DFT results

formula; symmetry; case; functional; remark; result
SrAcFe3O7; P21; -; r2SCAN+U; -; formation energy -2.42 eV per atom
molybdenum technetium boride (Mo₂TcB₂); P4/mbm; -; r²SCAN; -; "shear modulus of elasticity 170.4 GPa; Young's modulus of elasticity 436 GPa"
BiGaO3; Cmcm; -; DD-r2SCANH with spin-orbit coupling; -; calculated Eg 3.44 eV
Co₃PdCu₄ intermetallic; P4/mmm; double counting: fixed, bands: pbesol, kelvin: 600; PBEsol+DMFT at 600 K with a fixed double counting, paramagnetic; -; "band gap of the paramagnetic state from DMFT 0.0 eV; DMFT mass enhancement 2.40; Sommerfeld constant per formula unit calculated within DMFT 57.4 mJ/(mol K²); maximum persistent local magnetic moment along one axis in the paramagnetic state (DMFT) 1.00 Bohr magnetons; largest DMFT instantaneous on-site magnetic moment (z component) 1.67 Bohr magnetons"
cadmium iridium oxide (Cd₃IrO₆); R3̄; -; r²SCAN; -; formation energy -1.02 eV per atom
L12 Fe₃Pd; -; -; r²SCAN; -; "density 8.73 g/cm^3; formation energy ΔEcp relative to the most competing phases 89 meV atom⁻¹; cohesive energy (E_coh) 4.50 eV per atom; density of states at the Fermi energy 0.95 per eV per atom"
Cs10Rb2TiPb5Sn3S4; P21/m; (11-1) surface; r2SCAN+rVV10; perhaps lowered by a distortion; specific surface energy 0.23 J m⁻²
ZnGaPO; Pna2₁; -; r2SCAN+rVV10; -; formation energy -0.97 eV per atom